First-principles data

gas-phase ion-pair formation e⁻ + Al(iBu)Cl2 → AlCl2⁻ + iBu⁺ (rearranged) + e⁻ by r2SCAN-D4//ωB97X-D3(BJ) (remark: not checked against measurements) => 0 K thermochemical limit for the reaction 7.50 eV
gas-phase electron-impact dissociative ionization PI$_{2}$ + e⁻ → I⁺ + PI + 2e⁻ by B2GP-PLYP-D3(BJ)//ωB97X-D3(BJ) (remark: not checked against measurements) => 0 K thermochemical limit for the reaction 12.27 eV
gas-phase dissociative electron attachment e⁻ + SnCl2(NEt2) → SnCl(NEt2) + Cl⁻ by B2GP-PLYP-D3(BJ)//ωB97X-D3(BJ) (remark: not checked against measurements) => 0 K thermochemical limit for the reaction -1.38 eV
dissociative (e,2e) reaction of gas-phase SiH$_{3}$OO leading to atomic O and rearranged SiH$_{3}$O⁺, parent molecule: silylperoxyl radical by ωB97M-V//ωB97X-D3(BJ) (remark: not checked against measurements) => 0 K thermochemical limit for the reaction 8.83 eV
gas-phase ion-pair formation e⁻ + Ru(PhEt)(chd) → Ru(chd)⁻ + PhEt⁺ + e⁻, PhEt: ethylbenzene, chd: 1,3-cyclohexadiene by ωB97M-V//ωB97X-D3(BJ) (remark: not checked against measurements) => 0 K thermochemical limit for the reaction 11.45 eV
gas-phase electron-impact dissociative ionization BrF$_{3}$ + e⁻ → F⁺ + BrF$_{2}$ + 2e⁻ by PBE0-D3(BJ)//ωB97X-D3(BJ) (remark: not checked against measurements) => 0 K thermochemical limit for the reaction 19.68 eV
the gas-phase dissociative ionization e⁻ + PdH → Pd⁺ + H + 2 e⁻ by B2GP-PLYP-D3(BJ)//ωB97X-D3(BJ) (remark: not checked against measurements; includes a large, rough spin-orbit shift) => 0 K thermochemical limit for the reaction 10.46 eV
electron-impact fragmentation of CH$_{2}$FO gas into the cation HCOF⁺ and the atomic anion H⁻, parent molecule: fluoromethoxy radical by r2SCAN-D4//ωB97X-D3(BJ) (remark: not checked against measurements) => 0 K thermochemical limit for the reaction 11.98 eV